rev-vdW-DF2 run on Sn on S's site in free-standing monolayer 1T-HfS2 (remark: a shallow level, mostly set by the cell's size; depends on the cell's size; such values missed their lab check) finished: E(2+/+) - E_VBM = 0.65 eV, E_CBM - E(2+/+) = 0.57 eV, CTL (+2/+1) w.r.t. vacuum = -5.87 eV
transition-state theory on rev-vdW-DF2//r2SCAN+rVV10 run on pristine Ru(0001), reaction Hf(MeCp)2Me(OMe) → Hf(MeCp)2(OMe)* + Me* (Hf(MeCp)2Me(OMe) = methoxo(methyl)bis(methylcyclopentadienyl)hafnium) at a full inhibitor layer of (dimethylamino)trimethylsilane (bound by SiMe3(NMe2) → SiC5H14N* + ½ H2; 1.9 per nm²), 1.57 nm² supercell, gas pressure 10 Pa (remark: not checked against measurements; from a constrained structure, not a true saddle; the inhibitors move aside, over an unknown barrier; the top may be a constrained point on the way into the layer; with estimated vibrations) finished: log k (base 10, k in s⁻¹) for the surface reaction from the adsorbed state at 250 °C = -0.3
harmonic transition-state theory on rev-vdW-DF2 run on the reaction SiI2N(CH3)2* → SiIN(CH3)2* + I* on Si-terminated TaSi2(10-12) (remark: this method missed its lab check on barriers) finished: 200 °C forward rate constant, log10(k/s⁻¹) = 9.7, 300 °C forward rate constant, log10(k/s⁻¹) = 10.2, 400 °C forward rate constant, log10(k/s⁻¹) = 10.6
ωB97M-V//ωB97X-D3(BJ) run on gas-phase DEA channel Ti(SiH3)Cl3 + e⁻ → TiCl3 + SiH3⁻ (remark: not checked against measurements) finished: thermodynamic threshold (T = 0 K) = 0.15 eV
rev-vdW-DF2 run on CH3CH2CH3 on Ni/Si-terminated NiSi(111) finished: zero-point energy change on adsorption (ΔZPE) = 0 eV, Bader charge on the adsorbate (net) = -0.04 e, work function change upon adsorption at one adsorbate per 1.16 nm² = -0.14 eV, ω_max of the adsorbate (harmonic) = 2999 cm^-1
r2SCAN-D4//ωB97X-D3(BJ) run on dissociative electron ionisation of an isolated Bi(SH)3 molecule into Bi(SH)2⁺, neutral SH and 2 outgoing electrons (remark: not checked against measurements) finished: thermodynamic threshold (T = 0 K) = 9.55 eV
r2SCAN+rVV10 run on parallel-aligned GaS homobilayer with AbbA-BccB stacking order, stacking listed bottom to top, anions in uppercase finished: interlayer distance between facing atomic planes = 3.184 Å, interlayer shear mode frequency in the rigid-layer approximation = 16.2 cm^-1, rigid-layer LBM frequency = 30.1 cm^-1
ωB97X-D3(BJ) run on gaseous HNSi⁺, doublet, cation of: iminosilylene finished: Hirshfeld atomic charge of Si = 0.86 e, net Hirshfeld charge on the NH fragment = 0.14 e, unpaired spin population on silicon from Hirshfeld analysis = 0.15, NH group Hirshfeld spin population = 0.85
RPBE//rev-vdW-DF2 run on decomposition of surface-bound Mo(cyclo-CCHCHCHCH)(CH2CHCH2)(CO)2 to adsorbed Mo(CH2CHCH2)(CO)2 and adsorbed cyclo-CCHCHCHCH on molybdenum (321) (remark: the saddle has no imaginary mode on a rigid slab) finished: activation barrier relative to the adsorbed reactant = 0.29 eV
LDA on PBEsol geometries run on HfN (hafnium nitride) (Fm-3m), O randomly substituted for N, concentration 6% on the nitrogen sublattice, 2.9 per 100 sites overall finished: electronic density of states at the Fermi energy, N(EF) = 0.29 states/(eV atom)
ωB97X-D3(BJ) run on gaseous CH2ClBr⁻, doublet, in loosely held pieces, anion of: bromochloromethane finished: unpaired spin population on chlorine from Hirshfeld analysis = 0.17, unpaired spin population on bromine from Hirshfeld analysis = 0.00
r2SCAN-D4//ωB97X-D3(BJ) run on gaseous NiCl, name: nickel monochloride (remark: not checked against measurements) finished: AIE = 8.82 eV